First-principles data

GGA-PBEsol run on baddeleyite-type hafnium oxide, Cr substituting for Hf, q = -1, spin state 2S = 3 finished: on-site IFC of Cr (softest axis) = 14.5 eV/Å², on-site force constant of Cr along the intermediate principal axis = 15.8 eV/Å², on-site force constant of Cr along the stiffest direction = 21.2 eV/Å²